Simulation summary

DFT-PBEsol predicts that PuIr3B2 (P6/mmm) (+2.4% biaxial strain in the (0001) plane, other dimensions held) (remark: without LO-TO splitting) has a top optical phonon of 624 cm⁻¹.

MACE-MPA-0 (machine-learned potential) gives CrNiPd₆ (P4/mmm, no. 123) (remark: not the ground state; without LO-TO splitting) a top optical phonon of 206 cm⁻¹.

DFT-PBEsol gives GaAl4N5 (I-4) (+3% uniaxial strain along [110]) (remark: without LO-TO splitting) a top optical phonon of 710 cm⁻¹.

DFT-PBEsol gives Mn₂Zr₂CSn₂ (I4/mmm, no. 139) (remark: without LO-TO splitting) a top optical phonon of 540 cm⁻¹.

rVV10 gives C6H8P2O4S (P21/m) (remark: without LO-TO splitting) a top optical phonon of 3125 cm⁻¹.

DFT-PBEsol gives Mn₃Ga₂Si (Cmmm, no. 65) (remark: without LO-TO splitting) a top optical phonon of 327 cm⁻¹.

MACE-MPA-0 (machine-learned potential) predicts that Ce₂SeH₄ (R3̄m, no. 166) (remark: without LO-TO splitting) has a top optical phonon of 1115 cm⁻¹.

EAM (force field) gives Ag4Cu3Al (I4/mmm) (remark: without LO-TO splitting) a top optical phonon of 263 cm⁻¹.

SevenNet-l3i5+D3(BJ) (machine-learned potential) gives BaAl2TiO6 (R-3) (remark: without LO-TO splitting) a top optical phonon of 644 cm⁻¹.

MACE-MPA-0 (machine-learned potential) predicts that Rh₆PdCu (C2/m, no. 12) (remark: without LO-TO splitting) has a top optical phonon of 202 cm⁻¹.

PET-OMat-S (machine-learned potential) predicts that Ta₅Sn₂C₃ (R3̄m, no. 166) (remark: without LO-TO splitting) has a top optical phonon of 637 cm⁻¹.

PET-MAD-S 1.6+D3(BJ) (machine-learned potential) gives MgLa₂Te₄ (R3̄m, no. 166) (remark: without LO-TO splitting) a top optical phonon of 213 cm⁻¹.

MACE-MPA-0 (machine-learned potential) gives CrW₃C₂N₂ (P6̄m2, no. 187) (remark: without LO-TO splitting) a top optical phonon of 698 cm⁻¹.

DFT-PBEsol predicts that Mn4Fe2GaGe (Pmmm) (remark: without LO-TO splitting) has a top optical phonon of 317 cm⁻¹.

DFT-PBEsol predicts that HfRuGe (P6̄m2, no. 187) (remark: without LO-TO splitting) has a top optical phonon of 257 cm⁻¹.

MACE-MPA-0 (machine-learned potential) gives SrPtMnGe₂ (I4̄m2, no. 119) (remark: without LO-TO splitting) a top optical phonon of 215 cm⁻¹.